Calculated properties

Within DFT (PBEsol), monoclinic ordered Mg₀.₂₅Zn₀.₇₅O (#6) ((010) in-plane biaxial strain of -0.75%) is found to have an electron effective mass m* of 0.19 mₑ.